According to PBE0-D3(BJ)/SMD//B3LYP-D4, the reaction of H2O2 with Si(OH)F-Si in aqueous solution (Si-Si bond oxidation, (100)-like edge of a Si10 cage cluster capped with H) (3 further explicit waters, etchant at 1 mol/L, multistep oxidation) (remark: this method missed its lab check; the change with temperature is unreliable) has a lg(k/s⁻¹) per bond from Eyring theory at 80 °C and c(etchant) = 1 mol/L of 2.1.
According to ωB97M-V/C-PCM//B3LYP-D4, the acid hydrolysis of the Si–F bond in SiH(SiH3)2–F (a cluster model of halogen-etched silicon) by H3O⁺ in aqueous solution (3 further explicit waters, etchant at 1 mol/L, associative path) (remark: this method missed its lab check; the change with temperature is unreliable; probably too high, as the hydronium must stay beside the bond) has a lg(k/s⁻¹) per bond from Eyring theory at 80 °C and c(etchant) = 1 mol/L of -2.4 and a lg(k/s⁻¹) per bond from Eyring theory at 160 °C and c(etchant) = 1 mol/L of -1.4.
According to PBE0-D3(BJ)/SMD//B3LYP-D4, Si-N bond breaking by acid hydrolysis (H3O⁺ in water, Si3N4 cluster model Si(NHSiH3)F2-NHSiH3) (3 further explicit waters, etchant at 1 mol/L, associative path) (remark: this method missed its lab check; the change with temperature is unreliable; ωB97M-V's Si-N barriers are far below those from measured etch rates) has a lg(k/s⁻¹) per bond from Eyring theory at 80 °C and c(etchant) = 1 mol/L of 2.8 and a lg(k/s⁻¹) per bond from Eyring theory at 160 °C and c(etchant) = 1 mol/L of 3.0.
According to r2SCAN-D4/SMD//B3LYP-D4, H2F3⁻-mediated Ge–Si bond scission in the SiGe model cluster GeH2(SiH3)-SiH3 in water (3 further explicit waters, etchant at 1 mol/L, direct path with no adduct) (remark: this method missed its lab check; the change with temperature is unreliable; ωB97M-V's barriers for Ge and SiGe are far above those from measured etch rates) has a lg(k/s⁻¹) per bond from Eyring theory at 80 °C and c(etchant) = 1 mol/L of -12.4.
At the PBE0-D3(BJ)/SMD//B3LYP-D4 level, the Ge–H bond-breaking reaction of Ge(OH)3-H with HF in water (3 further explicit waters, etchant at 1 mol/L, associative path) (remark: this method missed its lab check; the change with temperature is unreliable; ωB97M-V's barriers for Ge and SiGe are far above those from measured etch rates) shows a lg(k/s⁻¹) per bond from Eyring theory at 80 °C and c(etchant) = 1 mol/L of -5.7.
According to LC-ωPBE-D3(BJ)/SMD//B3LYP-D4, the aqueous cleavage of the Ge-O bond of GeH(GeH3)2-OH (a cluster model of germanium) by HF with H3O⁺ (3 further explicit waters, etchant at 1 mol/L, its parts already together, associative path) (remark: this method missed its lab check; the change with temperature is unreliable; rough, as its top isn't a saddle) has a base-10 logarithm of the per-bond Eyring rate in s⁻¹ at 80 °C and a pre-associated etchant concentration of 1 mol L⁻¹ of 9.5.
According to PBE0-D3(BJ)/SMD//B3LYP-D4, SiF3–CH3 + HF (aqueous Si–C cleavage, low-k organosilicate cluster model) (3 further explicit waters, etchant at 1 mol/L, associative path) (remark: this method missed its lab check; the change with temperature is unreliable) has a lg(k/s⁻¹) per bond from Eyring theory at 80 °C and c(etchant) = 1 mol/L of -9.1.
According to LC-ωPBE-D3(BJ)/SMD//B3LYP-D4, the H2SO4-assisted Si(NHSiH3)2(OH)-NHSiH3 + H2O reaction (aqueous Si–N cleavage, silicon nitride cluster model) (3 further explicit waters, etchant at 1 mol/L, its parts already together, associative path) (remark: this method missed its lab check; the change with temperature is unreliable; ωB97M-V's Si-N barriers are far below those from measured etch rates) has a base-10 logarithm of the per-bond Eyring rate in s⁻¹ at 80 °C and a pre-associated etchant concentration of 1 mol L⁻¹ of 6.8 and a base-10 logarithm of the per-bond Eyring rate in s⁻¹ at 160 °C and a pre-associated etchant concentration of 1 mol L⁻¹ of 6.2.
At the ωB97M-V/C-PCM//B3LYP-D4 level, aqueous Ga–As hydrolysis (cluster: Ga(OH)2(H2O)-AsH2, model for: GaAs, reagent: H2O, assisting species: NH3) (3 further explicit waters, etchant at 1 mol/L, hydrolysis) (remark: this method missed its lab check; the change with temperature is unreliable; the metal has fewer neighbors than in many solids, so may react far more easily than its film; the metal may hold too few waters; ωB97M-V's barriers on metals are below measured ones) shows a lg(k/s⁻¹) per bond from Eyring theory at 80 °C and c(etchant) = 1 mol/L of -3.2.
At the LC-ωPBE-D3(BJ)/SMD//B3LYP-D4 level, the aqueous cleavage of the Si-O bond of Si(OCH3)2(CH2OC(O)(CH2CH2CH3))-OCH3 by OH⁻ (3 further explicit waters, etchant at 1 mol/L, associative path) (remark: this method missed its lab check; the change with temperature is unreliable) shows a lg(k/s⁻¹) per bond from Eyring theory at 80 °C and c(etchant) = 1 mol/L of 0.6.
At the PBE0-D3(BJ)/SMD//B3LYP-D4 level, F⁻-induced Si-O bond rupture with NH4⁺ present in the Si(OH)F2-OSiH3 cluster model of SiO2 in aqueous media (3 further explicit waters, etchant at 1 mol/L, its parts already together, associative path) (remark: this method missed its lab check; the change with temperature is unreliable) shows a base-10 logarithm of the per-bond Eyring rate in s⁻¹ at 80 °C and a pre-associated etchant concentration of 1 mol L⁻¹ of 3.5.
At the r2SCAN-D4/SMD//B3LYP-D4 level, the hydrolytic splitting of the SiF3-OB(OH)2 cluster (borosilicate glass model) at its Si-O linkage by H3O⁺ in acidic aqueous solution (3 further explicit waters, etchant at 1 mol/L, associative path) (remark: this method missed its lab check; the change with temperature is unreliable; a lower path may exist; probably too high, as the hydronium must stay beside the bond) shows a lg(k/s⁻¹) per bond from Eyring theory at 80 °C and c(etchant) = 1 mol/L of 1.7 and a lg(k/s⁻¹) per bond from Eyring theory at 160 °C and c(etchant) = 1 mol/L of 2.0.
According to r2SCAN-D4/SMD//B3LYP-D4, HF-mediated Si–N bond cleavage in the Si(NHSiH3)2(NH2)-NHSiH3 cluster model of SiN_x in water (3 further explicit waters, etchant at 1 mol/L, associative path) (remark: this method missed its lab check; the change with temperature is unreliable; probably overstates the barrier, as another protonated group would leave first; ωB97M-V's Si-N barriers are far below those from measured etch rates) has a lg(k/s⁻¹) per bond from Eyring theory at 80 °C and c(etchant) = 1 mol/L of 3.9.
At the ωB97M-V/C-PCM//B3LYP-D4 level, Si-C bond oxidation by H2O2(aq) (low-k organosilicate, cluster model Si(OSiH3)3-CH3) (3 further explicit waters, etchant at 1 mol/L, multistep oxidation) (remark: this method missed its lab check; the change with temperature is unreliable; probably too high, as this functional overestimates saddles with a long O-O bond) shows a lg(k/s⁻¹) per bond from Eyring theory at 80 °C and c(etchant) = 1 mol/L of -15.4.
According to LC-ωPBE-D3(BJ)/SMD//B3LYP-D4, OH⁻ attack in water that opens the SiF2O(SiH2O)2 ring (a cluster mimicking strained SiO2) at the Si–O bond of SiF2-O (3 further explicit waters, etchant at 1 mol/L, associative path) (remark: this method missed its lab check; the change with temperature is unreliable) has a lg(k/s⁻¹) per bond from Eyring theory at 80 °C and c(etchant) = 1 mol/L of 6.5.
According to ωB97M-V/C-PCM//B3LYP-D4, HF-mediated Si–N bond cleavage in the Si(NH2)2F-NHSiH3 cluster model of SiN_x in water (1 further explicit water, etchant at 1 mol/L, associative path) (remark: this method missed its lab check; the change with temperature is unreliable; probably overstates the barrier, as another protonated group would leave first; ωB97M-V's Si-N barriers are far below those from measured etch rates) has a lg(k/s⁻¹) per bond from Eyring theory at 80 °C and c(etchant) = 1 mol/L of 0.2.